{"formula": "InGaZnO4 (amorphous, low density, 5.24 g/cm³)", "case": "O atom (bonded to 2 Ga and 1 Zn; 3.45 Å from the defect) at interstitial H (charge +1; as a hydroxyl; nearest metals Zn at 2.4 Å, Zn at 2.5 Å, In at 2.7 Å, Ga at 3.5 Å and In at 3.6 Å)", "xc": "HSE06 on r²SCAN geometries", "remark": "such values missed their lab check; a learned potential made the glass", "¹⁷O QCC (C_Q) [MHz]": -6.05}
{"formula": "amorphous In-Ga-Zn oxide (In:Ga:Zn = 2:1:1)", "case": "O atom (bonded to 2 In and 1 Ga; 2.71 Å from the defect) at an O vacancy holding two H (charge +2; as one H on metal and a hydroxyl; the missing O was bonded to 3 In; nearest metals In at 1.9 Å, In at 2.1 Å, In at 2.3 Å, In at 3.1 Å and Ga at 3.3 Å)", "xc": "LAK on r²SCAN geometries", "remark": "such values missed their lab check; a learned potential made the glass", "¹⁷O QCC (C_Q) [MHz]": 4.18}